Relaxed structures from a DFT study of the aqueous equilibrium [Bi(C2H8N2)(H2O)5]³⁺ + C2H8N2 ⇌ [Bi(C2H8N2)2(H2O)4]³⁺ + H2O; ligand, in any protonation state: ethylenediamine

They can include metastable forms and fragments. Learned potentials proposed many of the starting structures.

A dissolved species (1 Bi, 4 C, 22 H, 4 N and 3 O atoms, charge +3, singlet), relaxed in B3LYP-D4 in a continuum of water:
34
pbc="F F F"
Bi 0.201 -0.791 0.381
N -2.207 -1.134 -0.259
C -2.48 -0.685 -1.637
C -1.297 -1.038 -2.525
N -0.072 -0.403 -1.991
H -2.373 -2.141 -0.168
H -2.822 -0.674 0.416
H -3.398 -1.143 -2.037
H -2.624 0.406 -1.619
H -1.137 -2.126 -2.536
H -1.482 -0.706 -3.558
H 0.765 -0.783 -2.443
H -0.082 0.604 -2.186
N -0.668 1.396 0.777
C 0.391 2.413 0.966
C 1.453 2.252 -0.111
N 1.987 0.875 -0.081
H -1.276 1.658 -0.008
H -1.268 1.328 1.604
H -0.042 3.423 0.922
H 0.826 2.268 1.965
H 2.253 2.992 0.041
H 1.013 2.427 -1.105
H 2.667 0.766 0.677
H 2.477 0.649 -0.951
O 2.066 -2.31 -0.897
O 1.462 -0.362 2.841
O -1.281 -0.881 2.682
H 2.074 -3.208 -0.529
H 2.97 -1.981 -0.76
H 2.145 -1.034 2.998
H 1.908 0.488 2.988
H -1.646 -1.759 2.88
H -0.502 -0.789 3.262

A dissolved species (1 Bi, 4 C, 24 H, 4 N and 4 O atoms, charge +3, singlet), relaxed in B3LYP-D4 in a continuum of water:
37
pbc="F F F"
Bi 0.46 -0.237 -0.503
N -0.663 1.874 -1.259
C -2.047 1.968 -0.757
C -2.717 0.607 -0.859
N -1.928 -0.398 -0.111
H -0.115 2.695 -0.99
H -0.651 1.834 -2.282
H -2.007 2.292 0.295
H -2.631 2.713 -1.319
H -3.742 0.658 -0.462
H -2.77 0.284 -1.908
H -2.215 -1.348 -0.363
H -2.098 -0.302 0.896
N 0.661 1.126 1.496
C 0.253 0.425 2.735
C 0.836 -0.979 2.745
N 0.406 -1.707 1.535
H 1.652 1.386 1.545
H 0.14 2.002 1.394
H 0.593 0.984 3.62
H -0.846 0.389 2.754
H 1.934 -0.928 2.742
H 0.522 -1.504 3.661
H -0.527 -2.106 1.666
H 1.031 -2.492 1.338
O -0.475 -0.686 -3.073
O -0.1 -2.86 -1.351
O 3.075 -0.853 0.188
O 2.507 1.564 -1.133
H -0.423 -1.652 -2.947
H 0.201 -0.479 -3.738
H -0.8 -3.32 -0.861
H 0.675 -3.441 -1.285
H 3.413 -0.072 -0.288
H 3.401 -1.616 -0.314
H 2.543 1.739 -2.088
H 2.451 2.441 -0.721

A dissolved species (1 Bi, 4 C, 20 H, 4 N and 2 O atoms, charge +3, singlet), relaxed in B3LYP-D4 in a continuum of water:
31
pbc="F F F"
Bi 0.775 -0.187 -0.824
N -1.079 -0.797 0.487
C -0.727 -1.587 1.692
C 0.455 -0.943 2.399
N 1.583 -0.815 1.454
H -1.576 0.059 0.759
H -1.711 -1.322 -0.127
H -1.595 -1.635 2.365
H -0.482 -2.607 1.368
H 0.184 0.064 2.748
H 0.734 -1.545 3.277
H 2.278 -0.145 1.795
H 2.066 -1.711 1.341
N -0.953 1.328 -1.756
C -1.129 2.554 -0.95
C 0.227 3.037 -0.464
N 0.882 1.965 0.317
H -1.839 0.831 -1.88
H -0.619 1.563 -2.697
H -1.623 3.345 -1.534
H -1.775 2.308 -0.093
H 0.111 3.944 0.148
H 0.877 3.279 -1.319
H 0.451 1.885 1.245
H 1.872 2.179 0.475
O -0.777 -1.646 -2.402
O 1.205 -2.925 -0.894
H -0.313 -2.498 -2.306
H 1.096 -3.451 -0.085
H -0.705 -1.414 -3.343
H 2.108 -3.113 -1.195

A dissolved species (1 Bi, 4 C, 22 H, 4 N and 3 O atoms, charge +3, singlet), relaxed in B3LYP-D4 in a continuum of water:
34
pbc="F F F"
Bi -0.851 0.679 0.812
N -0.402 1.389 -1.612
C 0.213 0.652 -2.737
C 1.723 0.522 -2.641
N 2.171 -0.474 -1.628
H -1.364 1.624 -1.875
H 0.07 2.292 -1.497
H 0.003 1.181 -3.681
H -0.254 -0.341 -2.817
H 2.189 1.484 -2.383
H 2.116 0.2 -3.614
H 3.195 -0.55 -1.62
H 1.801 -1.41 -1.838
N -0.935 -1.163 2.473
C -0.874 -2.489 1.829
C -1.747 -2.486 0.585
N -1.286 -1.43 -0.343
H -1.814 -1.05 2.988
H -0.18 -1.041 3.153
H 0.174 -2.686 1.555
H -1.203 -3.283 2.516
H -1.716 -3.471 0.096
H -2.792 -2.269 0.854
H -1.977 -1.264 -1.08
H -0.425 -1.724 -0.813
O 1.259 0.339 0.756
O -0.159 1.738 3.172
O 0.086 3.341 0.895
H 1.855 -0.209 -0.646
H 1.59 -0.086 1.563
H 0.015 2.628 2.812
H -0.905 1.849 3.783
H -0.515 4.004 0.52
H 0.939 3.503 0.461

A dissolved species with 12 outer waters (1 Bi, 4 C, 46 H, 4 N and 15 O atoms, charge +3, singlet), relaxed in B3LYP-D4 in a continuum of water:
70
pbc="F F F"
Bi 0.224 -0.194 -0.112
N -2.134 -0.719 -0.761
C -2.487 -0.081 -2.041
C -1.287 -0.104 -2.979
N -0.125 0.57 -2.355
H -2.141 -1.74 -0.836
H -2.785 -0.464 -0.007
H -3.337 -0.587 -2.524
H -2.787 0.956 -1.836
H -0.998 -1.142 -3.201
H -1.543 0.389 -3.929
H 0.728 0.374 -2.897
H -0.282 1.589 -2.342
N -0.886 1.82 0.509
C 0.049 2.772 1.143
C 1.279 2.931 0.26
N 1.893 1.614 0.018
H -1.298 2.258 -0.33
H -1.65 1.577 1.143
H -0.442 3.746 1.29
H 0.331 2.375 2.129
H 1.993 3.619 0.739
H 0.992 3.361 -0.71
H 2.5 1.338 0.801
H 2.483 1.625 -0.825
O 2.401 -1.591 -1.111
O 2.148 -1.708 2.829
O -0.223 -0.475 2.487
H 2.264 -2.385 -0.542
H 3.264 -1.202 -0.835
H 2.06 -2.362 2.099
H 2.795 -1.036 2.51
H -0.892 -1.209 2.479
H 0.641 -0.906 2.735
O -2.12 1.203 3.587
H -1.896 2.141 3.49
H -1.31 0.713 3.316
O 2.318 -0.533 -3.606
H 2.578 -1.051 -4.382
H 2.358 -1.143 -2.833
O -2.893 -3.686 4.546
H -3.812 -3.996 4.563
H -2.802 -3.155 5.354
O -2.215 -2.303 2.265
H -2.495 -2.779 3.082
H -2.898 -1.615 2.084
O 4.749 -0.25 -0.54
H 4.547 0.437 -1.223
H 5.603 -0.636 -0.782
O -3.37 2.915 -3.905
H -3.231 2.054 -4.333
H -4.249 2.842 -3.501
O 3.718 1.465 -2.374
H 3.281 0.816 -2.977
H 4.207 2.079 -2.941
O -0.951 -3.522 0.199
H -1.329 -4.4 0.044
H -1.465 -3.145 0.958
O 1.709 -3.497 0.709
H 0.73 -3.58 0.555
H 2.05 -4.402 0.767
O 3.816 0.314 1.953
H 4.488 0.651 2.564
H 4.293 0.107 1.114
O -1.361 3.217 -2.036
H -1.037 4.128 -2.085
H -2.095 3.157 -2.692
O -3.726 -0.06 1.731
H -4.672 0.011 1.925
H -3.268 0.492 2.411

A dissolved species with 12 outer waters (1 Bi, 4 C, 48 H, 4 N and 16 O atoms, charge +3, singlet), relaxed in B3LYP-D4 in a continuum of water:
73
pbc="F F F"
Bi -0.021 0.437 -0.131
N -0.876 2.719 -0.742
C -2.295 2.862 -0.369
C -3.042 1.586 -0.728
N -2.428 0.43 -0.042
H -0.304 3.445 -0.303
H -0.758 2.838 -1.753
H -2.354 3.041 0.715
H -2.761 3.721 -0.878
H -4.102 1.678 -0.445
H -2.992 1.411 -1.812
H -2.712 -0.443 -0.493
H -2.766 0.364 0.934
N 0.164 1.751 1.937
C -0.369 1.072 3.135
C 0.07 -0.383 3.142
N -0.341 -1.034 1.887
H 1.17 1.914 2.045
H -0.266 2.672 1.838
H -0.021 1.574 4.05
H -1.465 1.141 3.1
H 1.164 -0.445 3.219
H -0.36 -0.895 4.017
H -1.314 -1.339 1.946
H 0.214 -1.876 1.718
O -0.583 0.392 -2.828
O -0.759 -2.1 -0.946
O 2.548 -0.209 0.911
O 2.21 1.852 -0.82
H -1.321 -0.245 -2.981
H 0.223 -0.019 -3.217
H -0.973 -2.802 -0.284
H 0.073 -2.384 -1.394
H 2.852 0.33 0.155
H 2.751 -1.152 0.696
H 2.277 2.143 -1.759
H 2.429 2.622 -0.243
O 2.919 3.725 1.064
H 2.177 4.249 1.403
H 3.097 3.052 1.763
O 1.907 -0.372 -3.768
H 1.977 -0.616 -4.703
H 2.182 0.576 -3.718
O 2.839 -2.834 0.247
H 3.727 -3.213 0.169
H 2.473 -2.803 -0.674
O -0.377 2.878 -3.83
H -0.817 3.079 -4.669
H -0.603 1.938 -3.616
O -1.336 -3.99 0.951
H -1.584 -4.865 0.618
H -0.44 -4.102 1.369
O 3.396 1.601 2.785
H 2.943 1.488 3.634
H 3.128 0.825 2.237
O 1.644 -2.604 -2.175
H 1.826 -1.797 -2.714
H 1.719 -3.351 -2.787
O -2.563 -1.503 -2.863
H -1.979 -1.9 -2.168
H -2.579 -2.144 -3.589
O -3.781 -0.184 2.479
H -3.562 0.231 3.326
H -3.535 -1.134 2.589
O -3.148 -2.863 2.695
H -2.868 -3.121 3.587
H -2.499 -3.296 2.088
O 2.265 2.332 -3.512
H 1.364 2.665 -3.752
H 2.904 2.894 -3.976
O 1.153 -4.128 1.989
H 1.787 -3.67 1.384
H 1.281 -3.715 2.857
